First-principles data

| Crystal | Symmetry | Case | Functional | HSE06 refractive index at 193 nm | HSE06 birefringence at 193 nm |
|---|---|---|---|---|---|
| NOTa | Pmn2_1 | wavelength: 193 | HSE06 | 1.91 | 0.385 |
| AgO2Y | P2/c | wavelength: 193 | HSE06 | 1.98 | 0.215 |
| F5KNi | P2_12_12_1 | wavelength: 193 | HSE06 | 1.95 | 0.321 |
| MoO3 | P2/c | wavelength: 193 | HSE06 | 1.80 | 0.886 |